Computed values

CsB3H8 (space group Cmcm), neutral H vacancy (site 1 of 3), 72-atom cell, from the pure elements
functional: r²SCAN+rVV10
remark: doubtful: it includes the strain energy of another functional's geometry
formation energy: 1.72 eV

Ge3Si2 (space group #44), neutral interstitial Ge, supercell of 30 atoms, under germanium-rich conditions
functional: HSE06
remark: doubtful: it includes the strain energy of another functional's geometry
formation energy: 4.66 eV

Fe7Pt3Ni2 (space group #10), neutral Ni vacancy defect, 24-atom host supercell, chemical potentials taken from the elemental phases
functional: r2SCAN
formation energy: 1.88 eV

LaNi3Cu2 (space group #191), neutral La vacancy defect, 36-atom host supercell, chemical potentials taken from the elemental phases
functional: r²SCAN+SOC
remark: doubtful: it includes the strain energy of another functional's geometry
formation energy: 3.86 eV

In4BSb5 (space group #8), neutral interstitial O, 30-atom host supercell, chemical potentials taken from the elemental phases
functional: r2SCAN
formation energy: -3.10 eV

TlPdF3 (space group #221), neutral F vacancy defect, 40-atom host supercell, chemical potentials taken from the elemental phases
functional: WC
remark: doubtful: it includes the strain energy of another functional's geometry
formation energy: 3.30 eV

CdSnSe2 (space group #2), neutral Sn vacancy defect (site 2 of 2), 24-atom host supercell, chemical potentials taken from the elemental phases
functional: PET-OMat-S+D3(BJ) (machine-learned potential)
formation energy: 0.91 eV

CsRbC2 (space group #62), neutral C vacancy defect, 32-atom host supercell, chemical potentials taken from the elemental phases
functional: LDA
remark: doubtful: it includes the strain energy of another functional's geometry
formation energy: 3.18 eV

HfNbRh6 (space group #123), neutral Hf on the Nb site, 32-atom host supercell, chemical potentials taken from the elemental phases
functional: r2SCAN
formation energy: -0.77 eV

MgCdZnSe3 (space group Cm), neutral Se vacancy (next to 2 Cd, 1 Mg and 1 Zn), 36-atom cell, from the pure elements
functional: r²SCAN-L
remark: doubtful: it includes the strain energy of another functional's geometry
formation energy: 2.95 eV

YRu2Ga2B (space group #123), neutral Ga vacancy defect, 24-atom host supercell, chemical potentials taken from the elemental phases
functional: optB88-vdW
remark: doubtful: it includes the strain energy of another functional's geometry
formation energy: 2.16 eV

CdZn6Se7 (space group #160), neutral Zn vacancy defect (site 3 of 6), 42-atom host supercell, chemical potentials taken from the elemental phases
functional: r²SCAN+D3(BJ)-ATM
remark: doubtful: it includes the strain energy of another functional's geometry
formation energy: 3.69 eV

MgZn7O8 (space group #5), neutral O vacancy defect (site 3 of 4), 32-atom host supercell, chemical potentials taken from the elemental phases
functional: r2SCAN
formation energy: 4.55 eV

Ti3WSi8 (space group #21), neutral Si vacancy defect (next to 9 Si, 4 Ti and 1 W), 24-atom host supercell, chemical potentials taken from the elemental phases
functional: GAM
formation energy: 4.98 eV

Ni2InSn (space group #25), neutral Sn on the In site (next to 1 In, 6 Ni and 2 Sn), 24-atom host supercell, chemical potentials taken from the elemental phases
functional: HSE06
remark: doubtful: it includes the strain energy of another functional's geometry
formation energy: -0.07 eV

In5AlAs2Sb4 (space group #1), neutral In vacancy defect (site 1 of 5), 36-atom host supercell, chemical potentials taken from the elemental phases
functional: r²SCAN+D3(BJ)
remark: doubtful
formation energy: 3.29 eV

Nb6Mo5Pt (space group #12), neutral Mo on the Nb site (next to 6 Mo, 6 Nb and 2 Pt), 24-atom host supercell, chemical potentials taken from the elemental phases
functional: PET-OMAD-S (machine-learned potential)
formation energy: 0.43 eV

In3NAsSb (space group Cm), neutral N vacancy, 36-atom cell, from the pure elements
functional: r²SCAN+D3(BJ)
formation energy: 0.32 eV

In2TeS4 (space group I4/m), neutral S vacancy, 28-atom cell, from the pure elements
functional: HSE06
remark: doubtful: it includes the strain energy of another functional's geometry
formation energy: 1.32 eV

HfZr2TaSe8 (space group #10), neutral Zr vacancy defect (site 2 of 2), 24-atom host supercell, chemical potentials taken from the elemental phases
functional: rVV10
formation energy: 6.23 eV

In7AlN8 (space group #156), neutral interstitial O, 48-atom host supercell, chemical potentials taken from the elemental phases
functional: r2SCAN
formation energy: -1.12 eV

Sc5Ir3 (space group #2), neutral Ir vacancy defect (9-fold site), supercell of 32 atoms, under scandium-rich conditions
functional: PBEsol
formation energy: 0.47 eV

Al5P2Sb3 (space group #119), neutral interstitial Cu, 50-atom host supercell, chemical potentials taken from the elemental phases
functional: PET-OMat-S (machine-learned potential)
formation energy: 1.07 eV

Ti5NbC2N4 (space group #156), neutral Ti vacancy defect (site 4 of 5), 48-atom host supercell, chemical potentials taken from the elemental phases
functional: r2SCAN
remark: doubtful: the cells may differ in a second way, such as a distortion that only some of them made, so their differences needn't come from the stated change
formation energy: 3.65 eV